compound, space group, case, method, result
LaLuP2, #74, -, MACE-MPA-0 (machine-learned potential), Voigt–Reuss–Hill shear modulus 54.05 GPa; aggregate Young's modulus Y (VRH) 132.2 GPa; maximum zone-centre vibrational frequency of the computational cell 315.2 cm⁻¹; total energy with respect to the R-3m-ordered phase 41.09 meV atom⁻¹; Voigt-Reuss-Hill Poisson ratio ν_VRH 0.223; longitudinal acoustic velocity (polycrystalline average) 4.857 km s⁻¹
Hf4VSSe9, #156, using the Hf4ZrSSe9 cell parameters, r2SCAN+D3(BJ), average nearest-neighbor distance 2.632 Å; average V-site bond length (6 nearest neighbors) 2.520 Å
Ge4STe3, R3m, +1% biaxial strain in the (0001) plane, hybrid DFT (HSE06), theoretical smallest valence-to-conduction band gap at the same k-point 0.403 eV
LaCoIr, #74, -, hybrid DFT (HSE06), theoretical band gap 0.00 eV
Mg2MnCl6, #12, spins antiparallel between neighbouring (110) planes, B3PW91, theoretical band gap 5.48 eV
HfCo6Ge6, P6/mmm, "+1.6% biaxial strain in the (10-10) plane, other dimensions held", r2SCAN+rVV10, density of states within about 0.4 eV of the Fermi energy 0.609 states/eV per atom
SrCaPd8Sn4, #97, using the SrCaNi8Sn4 cell parameters, TPSS, density of states within about 0.4 eV of the Fermi energy 0.365 states/eV per atom
WMoP2Sb2, Cm, +2.4% biaxial strain in the (001) plane, DFT (PBEsol), density of states within about 0.2 eV of the Fermi energy 0.255 states/eV per atom; strain energy per atom 17.15 meV atom⁻¹; average in-plane stress (tensile positive) 6.409 GPa